Simulation summary

Within RPBE//rev-vdW-DF2, Al(CH3)2Cl2 surface species on an Al3Ta(110) slab with aluminum termination (remark: the same calculation in rev-vdW-DF2 missed its lab check) is found to have a formation energy w.r.t. Al(s) + CH4(g) + HCl(g) + H2(g) of -1.71 eV.
Within a collision-limit estimate on CCSD(T)//PBE0-D3(BJ), the gas-phase reaction W(CO)5(NH3) → W(CO)4(NH3) + CO (remark: not checked against measurements) is found to have an upper limit of log10 k∞ (k∞ in s⁻¹) at 200 °C of 1.0, an upper limit of log10 k∞ (k∞ in s⁻¹) at 300 °C of 4.2 and an upper limit of log10 k∞ (k∞ in s⁻¹) at 400 °C of 6.4.
The vacancy-vacancy pair (V_O–V_O) in ZnGaInO4 (space group P2/m) (no cation disorder, O site with first shell of 1 Ga + 3 In at mean distance 2.15 Å and O site with first shell of 1 Ga + 3 In at mean distance 2.15 Å, net spin moment 1 μB in charge state +3 and 0 μB in charge state +2) was studied in DD-r2SCAN (remark: one charge is never the lowest (negative U); such values missed their lab check), where its reorganization energy in charge state +3, from the optimized geometry of charge state +2 equals 1.10 eV, its HR factor, q = +3, starting at the q = +2 geometry equals 59, its effective mode energy in charge state +3, one-dimensional +3/+2 configuration coordinate equals 15 meV, its reorganization energy in charge state +2, from the optimized geometry of charge state +3 equals 0.99 eV, its HR factor, q = +2, starting at the q = +3 geometry equals 50 and its effective mode energy in charge state +2, one-dimensional +3/+2 configuration coordinate equals 16 meV.
Within DD-PBE0 on HSE06 geometries, a substitutional N dopant in Ge (at the measured lattice, charge 0, spin 1/2, about C3v symmetry, nucleus: Ge with 1 N at 2.12 Å and 3 Ge at 2.49 to 2.50 Å, with the most spin, mean of 3 alike) (remark: probably depends on the cell's size; sensitive to the k-mesh) is found to have a net spin within the atom's Voronoi cell of 0.076 electrons.
Within r2SCAN-D4/SMD//B3LYP-D4, the aqueous cleavage of the Si-O bond of SiF2-O in the ring SiF2O(SiH2O)3 (a cluster model of SiO2) by HF (plus 3 explicit H2O, etchant conc. 1 M, proceeding associatively) (remark: this method missed its lab check; in ωB97M-V/SMD it lies below a neighboring minimum, so is no barrier from that side) is found to have a free energy of the H-transfer transition state TS3 relative to the isolated reactants at 25 °C of 22.1 kJ/mol.
An H atom (neighbours Ga at 1.62 Å (which has 3 O), Zn at 1.93 Å (3 O); nearest O at 2.77 and 2.92 Å) at an O vacancy holding one H (charge 0; as H on metal; the missing O was bonded to 2 Ga and 1 Zn; nearest metals Zn at 1.8 Å, Ga at 1.9 Å, Ga at 2.1 Å, Zn at 3.4 Å and Ga at 3.5 Å) in a-Ga-Zn-O (cation ratio Ga:Zn = 1:1) was studied in r²SCAN (remark: a learned potential made the glass; this form is never the stable one in HSE06), where its local s spin magnetization inside the PAW sphere equals 0.017 electrons.
Interstitial H in β-Si3N4 (space group P63/m) was studied in DD-RSH-CAM (remark: a lower state may be missing; this method missed its lab check), where its charge-state transition level (-1/+1) referenced to the VBM equals 4.02 eV and its charge-state transition level (-1/+1) under the CBM equals 2.86 eV.
Within scalar-relativistic r2SCAN, the argon–zirconium neutral-atom pair in isolation (lowest electronic state found, unrestricted calculation) (remark: spin-contaminated, so the true ground state's may differ) is found to have a net number of unpaired spins at a separation of 1.8 Å of 2 and a net number of unpaired spins at a separation of 2 Å of 2.
Within transition-state theory on r2SCAN+rVV10, RuO4 adsorbed on a full inhibitor layer of 1,2,4-triazole (bound by triazole + OH* → C2H2N3* + H2O; 3.4 per nm²) on amorphous SiO2 surface with an OH density of 4.1 nm⁻² (1.45 nm² supercell) (remark: not checked against measurements; one patch of a glass that a learned potential made; the slab has a lower form; with estimated vibrations) is found to have an Arrhenius parameter Ea of molecular desorption at 250 °C of 0.43 eV, a log10 of the attempt frequency for molecular desorption in s⁻¹ at 250 °C of 15.4, a decadic logarithm of the molecular desorption rate constant in s⁻¹ at 150 °C of 10.3, a decadic logarithm of the molecular desorption rate constant in s⁻¹ at 250 °C of 11.3 and a decadic logarithm of the molecular desorption rate constant in s⁻¹ at 350 °C of 11.9.
Within HSE, the vacancy-vacancy pair (V_Al–V_N) in AlN (energetically preferred configuration in each charge state) (remark: not checked against measurements) is found to have a relaxation volume ΔV_rel of the 0 charge state of 8.3 Å³, a rate of change of formation energy with (001) in-plane biaxial tensile strain at charge 0 of -223 meV/%, a lowest slope of formation energy vs. tensile strain among defect orientations, uniaxial stress along [100], charge 0 of -97 meV/% and a rate of change of the formation energy with uniaxial-stress tensile strain along [100], q = 0, highest value over orientations of -70 meV/%.
Within transition-state theory on HSE06-D3(BJ)//r2SCAN+rVV10, the reaction GeH3* + H* → GeH2* + H2(g) (elimination from an adsorbed fragment; the group's H leaves with the other site's H, and its Ge atom bonds to that site) at the two atoms of one dimer (Si-GeH3 and Si-H) on otherwise H-covered Si(001)-2×1 (2.36 nm² cell) (remark: not checked against measurements; a lower path may exist; the saddle may be that of another motion) is found to have a log10[k(400 °C)/s⁻¹] of -5.8, a log10[k(600 °C)/s⁻¹] of -0.9, a log10[k(800 °C)/s⁻¹] of 2.1 and a log10[k(1000 °C)/s⁻¹] of 4.2.
Within RPBE ΔSCF on r2SCAN+rVV10 geometries, a surface Ti atom (bonded to 3 O, and to 3 F and Mo of the adsorbate; 1.0 Å above the adsorbate-free surface's top heavy atom) beside intact adsorbed MoF6 on (111) surface of TiN with a full oxygen overlayer where the next nitrogen layer would lie and hydrogen on every third oxygen atom (adsorption density 1.08 nm⁻²) (remark: its lab check passed, but had no case like this; an idealized termination; may be in another magnetic state; its calibration, in a metal, may not carry over; a bond of the surface opens) is found to have a Ti 2p3/2 BE (vs. EF, one-point calibration to experiment) of 455.03 eV.